Simulation summary

Calculations on stannous telluride (space group P6_3/mmc, #194) with HSE06 yield a density of states within about 0.4 eV of the Fermi level of 0.157 states/eV per atom and a highest zone-centre vibration of the computed cell of 135.6 cm⁻¹. With PBEsol, we obtain for Ge11C (space group P3m1) a density of states within about 0.4 eV of the Fermi level of 0.130 states/eV per atom, a shear modulus (Hill average) of 46.32 GPa, a Young's modulus (Hill average) of 115.2 GPa, an elastic constant C11 of 135.8 GPa, an elastic constant C12 of 51.94 GPa and an elastic constant C13 of 29.09 GPa.